Computed values

Q: What does ωB97M-V//ωB97X-D3(BJ) give for the gas-phase dissociation Sc(NH2)(OEt)2⁺ → Sc(OEt)2⁺ + NH2 (remark: not checked against measurements)?
A: The dissociation energy at 0 K is 1.63 eV.

Q: What does DFT-LDA give for BaO:Ca (rock salt, 1 Ca_Ba in 16 f.u.) (monodomain R3m crystal, stress-free lattice, a ≤ b ≤ c in the pseudocubic frame, fixed-strain values at 0 K) (remark: not checked against measurements; seems to include a switch that may be irreversible; the cell is polar, so this may be a frozen ferroelectric's response)?
A: The permittivity between fields of ±1 MV/cm (along c) is 110, the polarization induced by 1 MV/cm (along c, in the stiffer sense) is 4.35 μC/cm², the energy density stored at 1 MV/cm (along c, in the stiffer sense) is 2.05 J/cm³, the polarization induced by 1 MV/cm (along c, in the softer sense) is 14.92 μC/cm² and the energy density stored at 1 MV/cm (along c, in the softer sense) is 2.07 J/cm³.